Simulation summary

Mn3Co3Al2 (P-4m2) by PET-OMat-S (machine-learned potential) -> elastic constant C11 89.92 GPa, elastic constant C12 114.7 GPa, elastic constant C13 96.86 GPa, elastic constant C33 163.3 GPa, elastic constant C44 96.20 GPa